DFT results

elementary step CH₂CNCH₂* → CH₂N* + CH₂C* on θ-CuAl₂(001) with Al termination | rev-vdW-DF2 (remark: the barrier may be too low, as DFT didn't follow the whole path) | dTS(C-N), breaking bond: 2.28 Å | ν‡ (magnitude of the imaginary frequency, fixed slab): 112 1/cm | Bader charge on the adsorbate in the transition state (net): -2.38 e | ZPE(TS) − ZPE(reactant state): -0.12 eV
the reaction CH2N* → CH2* + N* on Al-terminated RuAl(100) | rev-vdW-DF2 | dTS(C-N), breaking bond: 2.26 Å | ν‡ (magnitude of the imaginary frequency, fixed slab): 367 1/cm | Bader charge on the adsorbate in the transition state (net): -2.66 e | ZPE(TS) − ZPE(reactant state): -0.11 eV
CH₂NCH(ads) → CH₂N(ads) + CH(ads) on Si-terminated t-WSi₂(112) | rev-vdW-DF2 (remark: the barrier may be too low, as DFT didn't follow the whole path) | dTS(C-N), breaking bond: 2.29 Å | ν‡ (magnitude of the imaginary frequency, fixed slab): 163 1/cm | Bader charge on the adsorbate in the transition state (net): -2.87 e | ZPE(TS) − ZPE(reactant state): -0.08 eV
surface reaction CH₂N_ads → CH₂_ads + N_ads on C54-type TiSi₂(131) terminated by both Si and Ti atoms (axis convention a < b < c) | rev-vdW-DF2 | dTS(C-N), breaking bond: 1.96 Å | ν‡ (magnitude of the imaginary frequency, fixed slab): 489 1/cm | Bader charge on the adsorbate in the transition state (net): -2.04 e | ZPE(TS) − ZPE(reactant state): -0.06 eV
loss of one N atom from adsorbed CCN to the surface, forming C2* and N*, on Al-terminated Al₃Ti(110) | rev-vdW-DF2 | dTS(C-N), breaking bond: 1.86 Å | ν‡ (magnitude of the imaginary frequency, fixed slab): 433 1/cm | Bader charge on the adsorbate in the transition state (net): -4.24 e | ZPE(TS) − ZPE(reactant state): -0.08 eV
loss of one N atom from adsorbed CH₃N to the surface, forming CH₃* and N*, on Si-terminated NbSi₂(101̄2) | rev-vdW-DF2 (remark: the surface itself rearranges) | dTS(C-N), breaking bond: 2.15 Å | ν‡ (magnitude of the imaginary frequency, fixed slab): 487 1/cm | Bader charge on the adsorbate in the transition state (net): -1.54 e | ZPE(TS) − ZPE(reactant state): -0.13 eV
decomposition of surface-bound CH₃NH₂ to surface-bound CH₃ and NH₂ on silicon-terminated CoSi₂(111) | rev-vdW-DF2 | dTS(C-N), breaking bond: 2.37 Å | ν‡ (magnitude of the imaginary frequency, fixed slab): 493 1/cm | Bader charge on the adsorbate in the transition state (net): -0.46 e | ZPE(TS) − ZPE(reactant state): -0.22 eV
reaction CNH2* → NH2* + C* on Si-terminated hexagonal MoSi2(10-11) | rev-vdW-DF2 | dTS(C-N), breaking bond: 1.97 Å | ν‡ (magnitude of the imaginary frequency, fixed slab): 560 1/cm | Bader charge on the adsorbate in the transition state (net): -1.80 e | ZPE(TS) − ZPE(reactant state): -0.06 eV
elementary step CH₂N* + * → CH₂* + N* on Mo(321) | rev-vdW-DF2 | dTS(C-N), breaking bond: 1.99 Å | ν‡ (magnitude of the imaginary frequency, fixed slab): 415 1/cm | Bader charge on the adsorbate in the transition state (net): -1.56 e | ZPE(TS) − ZPE(reactant state): -0.08 eV
elementary step CNC* + * → CN* + C* on Ni(111) | rev-vdW-DF2 | dTS(C-N), breaking bond: 1.92 Å | ν‡ (magnitude of the imaginary frequency, fixed slab): 322 1/cm | Bader charge on the adsorbate in the transition state (net): -0.93 e | ZPE(TS) − ZPE(reactant state): -0.04 eV
CH₂NH* → CH₂* + NH* on Rh(111) | rev-vdW-DF2 | dTS(C-N), breaking bond: 2.04 Å | ν‡ (magnitude of the imaginary frequency, fixed slab): 540 1/cm | Bader charge on the adsorbate in the transition state (net): -0.50 e | ZPE(TS) − ZPE(reactant state): -0.11 eV
dissociation step CNH₂(ad) → NH₂(ad) + C(ad) on δ-Ni₂Si(100) with nickel termination (unit cell with b < a < c) | rev-vdW-DF2 (remark: the surface itself rearranges) | dTS(C-N), breaking bond: 2.13 Å | ν‡ (magnitude of the imaginary frequency, fixed slab): 288 1/cm | Bader charge on the adsorbate in the transition state (net): -1.51 e | ZPE(TS) − ZPE(reactant state): -0.07 eV
the reaction CNH* → NH* + C* on W(110) | rev-vdW-DF2 | dTS(C-N), breaking bond: 1.96 Å | ν‡ (magnitude of the imaginary frequency, fixed slab): 429 1/cm | Bader charge on the adsorbate in the transition state (net): -1.62 e | ZPE(TS) − ZPE(reactant state): -0.05 eV
dissociation of adsorbed CH₂N into adsorbed CH₂ and an adsorbed N atom on Si-terminated MnP-type RhSi(011) (axes b < a < c) | rev-vdW-DF2 | dTS(C-N), breaking bond: 2.14 Å | ν‡ (magnitude of the imaginary frequency, fixed slab): 389 1/cm | Bader charge on the adsorbate in the transition state (net): -1.87 e | ZPE(TS) − ZPE(reactant state): -0.05 eV
reaction CN* → C* + N* on Si-terminated NiSi₂(111) | rev-vdW-DF2 (remark: the surface itself rearranges; a much lower path may exist) | dTS(C-N), breaking bond: 2.02 Å | ν‡ (magnitude of the imaginary frequency, fixed slab): 376 1/cm | Bader charge on the adsorbate in the transition state (net): -3.08 e | ZPE(TS) − ZPE(reactant state): -0.05 eV
the reaction CNH2* → NH2* + C* on Cu(111) | rev-vdW-DF2 | dTS(C-N), breaking bond: 2.15 Å | ν‡ (magnitude of the imaginary frequency, fixed slab): 337 1/cm | Bader charge on the adsorbate in the transition state (net): -0.75 e | ZPE(TS) − ZPE(reactant state): -0.06 eV